Simulation summary

We ran ωB97M-V/C-PCM//B3LYP-D4 on aqueous Si-O scission with HF2⁻ as the etching species (Si(OH)3-OSiF3 cluster for SiO2) (3 further explicit waters, etchant at 1 mol/L, associative path) (remark: this method missed its lab check) and found that its Gibbs free energy of association of the separated reactants into the reactant complex at 25 °C is -0.1 kJ mol⁻¹, its Gibbs free energy of the first transition state (Si-F bond formation) relative to the separated reactants at 25 °C is 30.4 kJ mol⁻¹, its ΔG of the adduct intermediate with respect to the separate reactants at 25 °C is -2.0 kJ mol⁻¹, its free energy of the second transition state (Si–O bond breaking and hydrogen transfer) with respect to the isolated reactants at 25 °C is 27.9 kJ mol⁻¹ and its ΔG_PC relative to isolated reactants (T = 25 °C) is 10.3 kJ mol⁻¹.

We ran LC-ωPBE-D3(BJ)/SMD//B3LYP-D4 on Si–O bond cleavage by aqueous HF2⁻ in the low-k organosilicate cluster model Si(CH3)2(OH)-OSi(OH)3 (3 further explicit waters, etchant at 1 mol/L, direct path with no adduct) (remark: this method missed its lab check) and found that its Gibbs free energy of association of the separated reactants into the reactant complex at 25 °C is 5.5 kJ mol⁻¹, its free-energy barrier from the separated reactants for Si–F bond formation and Si–O bond cleavage with hydrogen transfer at 25 °C is 89.0 kJ mol⁻¹ and its ΔG_PC relative to isolated reactants (T = 25 °C) is 16.0 kJ mol⁻¹.

When Ge–Si bond cleavage in GeH(GeH3)(SiH3)-SiH3 (a cluster model of SiGe) by HF in aqueous solution (3 further explicit waters, etchant at 1 mol/L, direct path with no adduct) is calculated with LC-ωPBE-D3(BJ)/SMD//B3LYP-D4 (remark: this method missed its lab check), the Gibbs free energy of association of the separated reactants into the reactant complex at 25 °C is 27.6 kJ mol⁻¹, the free-energy barrier from the separated reactants at 25 °C for forming Ge–F and breaking Ge–Si with 3 H transfers is 185.9 kJ mol⁻¹ and the ΔG_PC relative to isolated reactants (T = 25 °C) is 38.4 kJ mol⁻¹.

When the aqueous cleavage of the Si-O bond of Si(OSiH3)2(OH)-OSiH3 (a cluster model of SiO2) by acid hydrolysis with H3O⁺ (3 further explicit waters, etchant at 1 mol/L, associative path) is calculated with PBE0-D3(BJ)/SMD//B3LYP-D4 (remark: this method missed its lab check; probably too high, as the hydronium must stay beside the bond), the Gibbs free energy of association of the separated reactants into the reactant complex at 25 °C is 30.0 kJ mol⁻¹, the Gibbs free energy of the first transition state (Si-O bond formation) relative to the separated reactants at 25 °C is 90.5 kJ mol⁻¹, the ΔG of the first intermediate (adduct) vs. separated reactants at 25 °C is 86.6 kJ mol⁻¹, the ΔG‡ for Si-O cleavage with H transfer via TS3 measured from the separated reactants at 25 °C is 86.5 kJ mol⁻¹ and the ΔG_PC relative to isolated reactants (T = 25 °C) is 49.3 kJ mol⁻¹.

When Si–O bond cleavage in Si(OH)3-OSiF3 (a cluster model of SiO2) by H3PO4 in aqueous solution (3 further explicit waters, etchant at 1 mol/L, associative path) is calculated with ωB97M-V/SMD//B3LYP-D4 (remark: this method missed its lab check), the Gibbs free energy of association of the separated reactants into the reactant complex at 25 °C is 14.7 kJ mol⁻¹, the Gibbs free energy of the first transition state (Si-O bond formation) relative to the separated reactants at 25 °C is 56.6 kJ mol⁻¹, the ΔG of the adduct intermediate with respect to the separate reactants at 25 °C is 37.9 kJ mol⁻¹, the free energy of the second transition state (Si–O bond breaking and hydrogen transfer) with respect to the isolated reactants at 25 °C is 71.1 kJ mol⁻¹ and the ΔG_PC relative to isolated reactants (T = 25 °C) is 24.6 kJ mol⁻¹.

When the aqueous cleavage of the Si-N bond of Si(NH2)3-NH2 (a cluster model of silicon nitride) by HO2⁻ (keeping its O-O bond) (3 further explicit waters, etchant at 1 mol/L, associative path) is calculated with LC-ωPBE-D3(BJ)/SMD//B3LYP-D4 (remark: this method missed its lab check), the Gibbs free energy of association of the separated reactants into the reactant complex at 25 °C is 16.2 kJ mol⁻¹, the Gibbs free energy of the first transition state (Si-O bond formation) relative to the separated reactants at 25 °C is 51.1 kJ mol⁻¹, the ΔG of the first intermediate (adduct) vs. separated reactants at 25 °C is 39.6 kJ mol⁻¹, the ΔG(IM2) relative to isolated reactants (adduct, T = 25 °C) is 10.7 kJ mol⁻¹, the relative Gibbs energy of intermediate 3 (adduct, 25 °C, separated reactants = 0) is 15.6 kJ mol⁻¹ and the ΔG(TS3, Si–N cleavage) vs. separated reactants at 25 °C is 22.6 kJ mol⁻¹.

We ran r2SCAN-D4/SMD//B3LYP-D4 on the aqueous cleavage of the Ge-O bond of Ge(OH)3-OSiH3 (a cluster model of SiGe's oxide) by H2SO4 (3 further explicit waters, etchant at 1 mol/L, its parts already together, associative path) (remark: this method missed its lab check) and found that its Gibbs free energy of association of the separated reactants into the reactant complex at 25 °C is 10.8 kJ mol⁻¹, its activation free energy ΔG‡ from the isolated reactants to TS1 at 25 °C (H transfer with formation of the Ge-O bond) is 20.5 kJ mol⁻¹, its ΔG of the first intermediate (adduct) vs. separated reactants at 25 °C is 18.1 kJ mol⁻¹, its G(TS2) − G(separated reactants) for H transfer at 25 °C is 27.7 kJ mol⁻¹, its ΔG(IM2) relative to isolated reactants (adduct, T = 25 °C) is 31.7 kJ mol⁻¹ and its Gibbs free energy of TS3 (H transfer) relative to the separated reactants at 25 °C is 29.7 kJ mol⁻¹.

We ran LC-ωPBE-D3(BJ)/SMD//B3LYP-D4 on the aqueous cleavage of the Si-N bond of Si(OH)3-NHSiH3 (a cluster model of silicon nitride) by HF with HCl (3 further explicit waters, etchant at 1 mol/L, its parts already together, associative path) (remark: this method missed its lab check) and found that its Gibbs free energy of association of the separated reactants into the reactant complex at 25 °C is 4.1 kJ mol⁻¹, its activation free energy ΔG‡ from the isolated reactants to TS1 at 25 °C (H transfer with formation of the Si-F bond) is 26.5 kJ mol⁻¹, its ΔG of the adduct intermediate with respect to the separate reactants at 25 °C is -20.7 kJ mol⁻¹, its ΔG of TS2 vs. separated reactants (Si–N cleavage, 25 °C) is -1.7 kJ mol⁻¹ and its ΔG_PC relative to isolated reactants (T = 25 °C) is -72.0 kJ mol⁻¹.